DFT results

formula	space group	functional	ω_LO,max [cm^-1]
IrTi₃Sr₄O₁₂	P4/m	r²SCAN+U and HSE06	791
NbRb₂F₆	P-3m1	r²SCAN and HSE06	607
MnZnGeO₄	Pnma	r²SCAN+U and PBEsol+U	814
SrBaNF	R3m	r2SCAN meta-GGA	481
Ba2MgSb2	Cmc21	r²SCAN and r²SCAN+rVV10	249
Y4Ti3O12	P-1	r2SCAN meta-GGA	836
TiMgCu₂Se₄	I-42m	r2SCAN meta-GGA	352
CsHf₂As₃O₁₂	R-3c	r2SCAN meta-GGA	1003
YAl3N4	Cm	r2SCAN meta-GGA	837
NbMnLaSrO₆	Pc	r²SCAN+U and HSE06	734
Mg₂Ba₂As₃	C2/m	r²SCAN and r²SCAN+rVV10	306
Cu₂LaO₄	I4₁/a	r²SCAN and HSE06	626
BaLu6Ge7O24	P21/m	r2SCAN meta-GGA	964
TeF₄	P2₁2₁2₁	r²SCAN and r²SCAN+rVV10	681
V₂SnO₆	C2/m	r²SCAN+U and HSE06	933
LiRb₂PO₄	Cmc2₁	r2SCAN meta-GGA	1091
CoCu₂F₆	C2/m	r²SCAN+U and HSE06	691
Ba2Ag2HfSe5	C2/m	r²SCAN and r²SCAN+rVV10	211
AuAsS	Pca2₁	r²SCAN and r²SCAN+rVV10	367
Ag2FeGaO4	P-3m1	r²SCAN+U and HSE06	682
PrSO₄Cl	P2₁/c	r2SCAN meta-GGA	1287
Sn₃Ba₄O₁₀	I4/mmm	r2SCAN meta-GGA	699
SrAl2SiO3N2	P212121	r2SCAN meta-GGA	1035
Zn₂P₂S₆	R-3	r²SCAN and r²SCAN+rVV10	598